Crystal	Space group	System	Method	Remark	Result
bilayer of a-ZrO₂ on top of a-Al₂O₃	-	O atom (bonded to 3 Zr at 2.12 to 2.26 Å; 4.5 Å from the defect's centre; 3.6 Å into the amorphous ZrO2 from the other interface) at an O vacancy (charge +2; 4.1 Å into the amorphous ZrO2 from the interface) in a stack	r2SCAN ΔSCF on HSE06 geometries	atoms' shifts narrowly missed their lab check; one small model of the interface; includes a wider rearrangement of the stack	O 1s binding energy shift with respect to the same atom without the defect 0.35 eV
C–N bond scission of adsorbed CN to C* and N* on Rh(100)	-	-	harmonic transition-state theory on RPBE//rev-vdW-DF2	-	lg(k_fwd/s⁻¹) at 200 °C -5.2; lg(k_fwd/s⁻¹) at 300 °C -2.1; lg(k_fwd/s⁻¹) at 400 °C 0.1; log10 kb (s⁻¹ per site, unit coverages) at 300 °C -6.1
diamond cubic Si	Fd-3m	S on Si's site next to interstitial Ni, charge +1, spin 1/2, about C1 symmetry, nucleus: Ni with 1 S at 2.22 Å and 5 Si at 2.28 to 2.57 Å, part of the defect and with the most spin	DD-PBE0 on HSE06 geometries	not checked against measurements	eQV_zz/h for ⁶¹Ni -9.91 MHz
gaseous Nb(NtBu)Cl3	-	name: (tert-butylimido)trichloroniobium	binary-encounter-Bethe (BEB) theory on G0W0 levels//ωB97X-D3(BJ)	not checked against measurements	total electron ionization cross section at 100 eV 27.1 Å²; total electron ionization cross section at 200 eV 21.2 Å²; total electron ionization cross section at 500 eV 12.3 Å²; total electron ionization cross section at 1000 eV 7.44 Å²